Simulation summary

InAs [F-43m], coherent twin boundary on (111), a rotation twin, with 10×10²⁰ free electrons per cm³ by LDA on r²SCAN geometries (remark: not checked against measurements) -> planar fault energy 25.1 mJ/m²
YRh5 [P6/mmm, No. 191], r2SCAN-relaxed structure by LAK + Boltzmann transport with a constant relaxation time (remark: the same calculation in r2SCAN missed its lab check on Hall coefficients for a constant mean free path) -> weak-field ordinary Hall coefficient at 295 K with the magnetic field along the a axis 0.408 ×10⁻¹⁰ m³/C, ordinary weak-field Hall coefficient at 295 K with the field along the c axis (negative for electron-like carriers) 0.745 ×10⁻¹⁰ m³/C, direction-averaged ordinary low-field Hall coefficient R_H at 295 K (negative for electrons) 0.520 ×10⁻¹⁰ m³/C